DFT results

crystal; symmetry; theory; result
ordered Mg0.75Hg0.25Po; P-43m; r2SCAN+rVV10; "mean Bader basin volume (Mg) 8.3 Å³; mean Bader basin volume (Hg) 31.9 Å³; mean Bader basin volume (Po) 59.4 Å³"
VSrSbO6; P-31c; DFT-r2SCAN; "mean Bader basin volume (Sr) 17.7 Å³; mean Bader basin volume (V) 6.2 Å³; mean Bader basin volume (Sb) 9.0 Å³; mean Bader basin volume (O) 15.0 Å³"
CeCoGe2; Cmcm; DFT-r2SCAN; "mean Bader basin volume (Ce) 20.5 Å³; mean Bader basin volume (Co) 14.1 Å³; mean Bader basin volume (Ge) 19.8 Å³"
IrBa6S2Br3; C2/m; r2SCAN+rVV10; "mean Bader basin volume (Ba) 29.5 Å³; mean Bader basin volume (Ir) 44.4 Å³; mean Bader basin volume (S) 36.9 Å³; mean Bader basin volume (Br) 42.0 Å³"
Ti3As; P42/n; DFT-r2SCAN; "mean Bader basin volume (Ti) 14.1 Å³; mean Bader basin volume (As) 23.4 Å³"
Sn3Ta2Y4C3; C2/c; DFT-r2SCAN; "mean Bader basin volume (Y) 15.1 Å³; mean Bader basin volume (Ta) 15.9 Å³; mean Bader basin volume (Sn) 30.9 Å³; mean Bader basin volume (C) 16.2 Å³"
CuNi8La3; R3m; DFT-r2SCAN; "mean Bader basin volume (La) 18.9 Å³; mean Bader basin volume (Ni) 13.7 Å³; mean Bader basin volume (Cu) 14.6 Å³"
Gd3InS6; Pnnm; DFT-r2SCAN; "mean Bader basin volume (Gd) 16.5 Å³; mean Bader basin volume (In) 14.8 Å³; mean Bader basin volume (S) 25.7 Å³"
C11H9AuCl3N; P-1; r2SCAN+rVV10; "mean Bader basin volume (N) 11.5 Å³; mean Bader basin volume (H) 6.3 Å³; mean Bader basin volume (Au) 19.3 Å³; mean Bader basin volume (C) 11.1 Å³; mean Bader basin volume (Cl) 31.1 Å³"
InFe2O4; C2/m; r2SCAN+U; "mean Bader basin volume (Fe) 9.6 Å³; mean Bader basin volume (In) 12.0 Å³; mean Bader basin volume (O) 13.3 Å³"
Nb2BaNa2O7; Imm2; DFT-r2SCAN; "mean Bader basin volume (Na) 8.3 Å³; mean Bader basin volume (Ba) 21.0 Å³; mean Bader basin volume (Nb) 9.4 Å³; mean Bader basin volume (O) 15.3 Å³"
Al4Ga2Hf3; C2/m; DFT-r2SCAN; "mean Bader basin volume (Hf) 16.5 Å³; mean Bader basin volume (Ga) 22.4 Å³; mean Bader basin volume (Al) 16.0 Å³"
AlRuCoCr; F-43m; DFT-r2SCAN; "mean Bader basin volume (Cr) 9.9 Å³; mean Bader basin volume (Co) 14.1 Å³; mean Bader basin volume (Ru) 20.4 Å³; mean Bader basin volume (Al) 5.4 Å³"
Tm(SO4)(OH); P21/c; DFT-r2SCAN; "mean Bader basin volume (Tm) 12.0 Å³; mean Bader basin volume (H) 2.3 Å³; mean Bader basin volume (S) 3.3 Å³; mean Bader basin volume (O) 13.5 Å³"
LuK3Cl6; R-3; r2SCAN+rVV10; "mean Bader basin volume (K) 21.8 Å³; mean Bader basin volume (Lu) 13.1 Å³; mean Bader basin volume (Cl) 36.1 Å³"
AlZr5Sb2; I4/mcm; DFT-r2SCAN; "mean Bader basin volume (Zr) 18.0 Å³; mean Bader basin volume (Al) 21.9 Å³; mean Bader basin volume (Sb) 30.4 Å³"
Nb5Cr3Se20; Pm; r2SCAN+rVV10; "mean Bader basin volume (Cr) 10.4 Å³; mean Bader basin volume (Nb) 13.1 Å³; mean Bader basin volume (Se) 26.0 Å³"
Ba2SrCo2O6; R-3m; r2SCAN+U; "mean Bader basin volume (Ba) 25.9 Å³; mean Bader basin volume (Sr) 17.3 Å³; mean Bader basin volume (Co) 13.6 Å³; mean Bader basin volume (O) 16.9 Å³"
Cr8Ga3CuSe16; P-4m2; DFT-r2SCAN; "mean Bader basin volume (Cu) 15.9 Å³; mean Bader basin volume (Ga) 15.9 Å³; mean Bader basin volume (Cr) 10.9 Å³; mean Bader basin volume (Se) 27.5 Å³"
Np3AcCs2O12; C2/m; r2SCAN+U; "mean Bader basin volume (Cs) 36.3 Å³; mean Bader basin volume (Ac) 21.5 Å³; mean Bader basin volume (Np) 14.1 Å³; mean Bader basin volume (O) 15.6 Å³"
MoTi2P2; P4/mbm; DFT-r2SCAN; "mean Bader basin volume (Ti) 9.6 Å³; mean Bader basin volume (Mo) 17.3 Å³; mean Bader basin volume (P) 17.1 Å³"
Al4AuAg3Sr2; P-4m2; DFT-r2SCAN; "mean Bader basin volume (Sr) 19.3 Å³; mean Bader basin volume (Ag) 30.0 Å³; mean Bader basin volume (Au) 31.7 Å³; mean Bader basin volume (Al) 14.5 Å³"
C12H14I2N2O8; P-1; r2SCAN+rVV10; "mean Bader basin volume (C) 10.3 Å³; mean Bader basin volume (H) 5.3 Å³; mean Bader basin volume (O) 18.9 Å³; mean Bader basin volume (N) 10.8 Å³; mean Bader basin volume (I) 13.2 Å³"
Ga2Ir2Y; I4/mmm; DFT-r2SCAN; "mean Bader basin volume (Y) 15.3 Å³; mean Bader basin volume (Ir) 22.2 Å³; mean Bader basin volume (Ga) 14.4 Å³"
LiAg2AsS4; I-42m; DFT-r2SCAN; "mean Bader basin volume (Li) 4.1 Å³; mean Bader basin volume (Ag) 22.4 Å³; mean Bader basin volume (As) 14.8 Å³; mean Bader basin volume (S) 28.6 Å³"
Cr2P5O15; P2/c; r2SCAN+U; "mean Bader basin volume (Cr) 9.0 Å³; mean Bader basin volume (P) 2.8 Å³; mean Bader basin volume (O) 15.7 Å³"
FeMoSi; F-43m; DFT-r2SCAN; "mean Bader basin volume (Mo) 14.4 Å³; mean Bader basin volume (Fe) 12.6 Å³; mean Bader basin volume (Si) 14.7 Å³"
AgPd7Te2; I4/mmm; DFT-r2SCAN; "mean Bader basin volume (Pd) 17.5 Å³; mean Bader basin volume (Ag) 15.4 Å³; mean Bader basin volume (Te) 21.1 Å³"
La8CoIn2; C2/m; DFT-r2SCAN; "mean Bader basin volume (La) 29.6 Å³; mean Bader basin volume (Co) 25.7 Å³; mean Bader basin volume (In) 40.3 Å³"
PuLaRbCl6; P-31c; r2SCAN+U; "mean Bader basin volume (Rb) 30.0 Å³; mean Bader basin volume (La) 21.4 Å³; mean Bader basin volume (Pu) 24.2 Å³; mean Bader basin volume (Cl) 38.0 Å³"
Nb2CAs MAX phase; -; DFT-r2SCAN; "mean Bader basin volume (Nb) 12.5 Å³; mean Bader basin volume (C) 12.0 Å³; mean Bader basin volume (As) 20.5 Å³"
Zn2Cu15Sr2; R-3m; DFT-r2SCAN; "mean Bader basin volume (Sr) 17.1 Å³; mean Bader basin volume (Cu) 14.1 Å³; mean Bader basin volume (Zn) 13.4 Å³"